Computed values

triclinic C6H11NSe5 in P1
functional: rVV10
V/N: 12.7 Å3/atom

trigonal Hf2C in P-3m1
functional: DFT (PBEsol)
V/N: 16.1 Å3/atom

cubic Cs2NaZnF6 in Fm-3m
functional: HSE06 hybrid DFT
V/N: 17.0 Å3/atom

La2YIn3S6 in C2/m
functional: HSE06 hybrid DFT
V/N: 27.9 Å3/atom